With r2SCAN meta-GGA, we obtain for a silicon-on-arsenic substitution in YFe4As2 (space group P42/mnm) (1 of 8 replaced) a density of states within about 0.4 eV of the Fermi level of 0.485 states/eV per atom, a spin polarisation near the Fermi level of -49.00 % and a largest spin moment on one atom of 2.850 μB.
Calculations on a lithium-on-magnesium substitution in MgYAu2 (space group P63/mmc) (1 of 8 replaced) with DFT-LDA yield a density of states within about 0.4 eV of the Fermi level of 0.538 states/eV per atom.
Calculations on a zinc-on-gallium substitution in Ta5GaSi2 (space group Fmmm) (1 of 4 replaced) with r²SCAN+SOC yield a density of states within about 0.4 eV of the Fermi level of 0.256 states/eV per atom.
Calculations on a neutral boron vacancy in Sc2HfB6 (space group P6/mmm) (27-atom host supercell) with HSE06 hybrid DFT yield a density of states within about 0.4 eV of the Fermi level of 0.246 states/eV per atom.
Calculations on LaAc (space group P4/mmm) with LAK yield a density of states within about 0.4 eV of the Fermi level of 1.524 states/eV per atom.
With rev-vdW-DF2, we obtain for a nickel-on-ruthenium substitution (13-fold site) in NbRu3Si2 (space group P4/mmm) (1 of 12 replaced) a density of states within about 0.4 eV of the Fermi level of 0.499 states/eV per atom.
Calculations on neutral scandium on the palladium site (site 3 of 5) in ScPd14Ag (space group P4/mmm) (32-atom host supercell) with GGA-PBEsol yield a density of states within about 0.4 eV of the Fermi level of 1.050 states/eV per atom.
With r2SCAN meta-GGA, we obtain for W5Mo2C7 (space group P-6m2) a density of states within about 0.4 eV of the Fermi level of 0.168 states/eV per atom.
With GGA-PBEsol, we obtain for a neutral Ge vacancy in SnGeSi6 (space group P3m1) (32-atom cell) a density of states within about 0.4 eV of the Fermi level of 0.178 states/eV per atom.
With MS-B86bl, we obtain for a neutral Nb-on-Ru antisite in Nb6RuIn (space group Pm-3) (32-atom cell) a density of states within about 0.4 eV of the Fermi level of 0.741 states/eV per atom.
With r2SCAN meta-GGA, we obtain for neutral germanium on the carbon site in Ge5Si2C (space group Pm) (32-atom host supercell) a density of states within about 0.4 eV of the Fermi level of 0.054 states/eV per atom.
Calculations on a neutral ruthenium interstitial in LaRuSn (space group C2/m) (36-atom host supercell) with r2SCAN meta-GGA yield a density of states within about 0.4 eV of the Fermi level of 0.541 states/eV per atom.
Calculations on Ba3Rh4Sn4 (space group I-42m) with GGA-PBEsol yield a density of states within about 0.4 eV of the Fermi level of 0.553 states/eV per atom.
With r²SCAN+rVV10, we obtain for a neutral carbon interstitial defect in TiMnRuSi (space group F-43m) (32-atom host supercell) a density of states within about 0.4 eV of the Fermi level of 0.338 states/eV per atom, a spin polarisation near the Fermi level of -57.16 %, a net spin moment of the cell of 5.958 μB and a largest spin moment on one atom of 2.205 μB.
With HSE06 hybrid DFT, we obtain for a silver-on-platinum substitution (4-fold site) in Sr2IrPt3Al4 (space group C222) (1 of 9 replaced) a density of states within about 0.4 eV of the Fermi level of 0.393 states/eV per atom.
Calculations on a neutral Si vacancy (site 4 of 5) in Pt2Ni6Ge3Si5 (space group Pm) (32-atom cell) with AM05 yield a density of states within about 0.4 eV of the Fermi level of 0.327 states/eV per atom.
With r2SCAN meta-GGA, we obtain for ZrTiFe2H2 (space group C2/m) (remark: doubtful: the cells may be in different spin or electronic states, so their differences needn't come from the stated change) a density of states within about 0.4 eV of the Fermi level of 0.577 states/eV per atom, a shear modulus (Hill average) of 77.23 GPa, a Young's modulus (Hill average) of 202.6 GPa and an energy of mixing from TiFeH and ZrFeH in the Pmma structure of 92.02 meV/atom.
With GGA-PBEsol, we obtain for La2Ir5Ni5 (space group Pmmm) a density of states within about 0.4 eV of the Fermi level of 0.953 states/eV per atom.
Calculations on a cadmium-on-palladium substitution (12-fold site) in HfPd5Al (space group P4/mmm) (1 of 20 replaced) with mBEEF yield a density of states within about 0.4 eV of the Fermi level of 0.137 states/eV per atom.
With optPBE-vdW, we obtain for a neutral nickel vacancy (site 2 of 2) in Ni2Ag2Cu2Al9 (space group P3m1) (45-atom host supercell) a density of states within about 0.4 eV of the Fermi level of 0.246 states/eV per atom.
Calculations on a magnesium-on-indium substitution in La4InGa2 (space group R-3m) (1 of 4 replaced) with SG4 yield a density of states within about 0.4 eV of the Fermi level of 0.973 states/eV per atom.
With revTPSS, we obtain for neutral yttrium on the hafnium site in YHfSb (space group P4/nmm) (24-atom host supercell) a density of states within about 0.4 eV of the Fermi level of 0.777 states/eV per atom.
With optB86b-vdW, we obtain for SrCaZr2N4 (space group Imma) a density of states within about 0.4 eV of the Fermi level of 0.191 states/eV per atom.
Calculations on a gold-on-silver substitution in TiMo5IrAg (space group Pmm2) (1 of 4 replaced) with r²SCAN+rVV10+SOC yield a density of states within about 0.4 eV of the Fermi level of 0.924 states/eV per atom.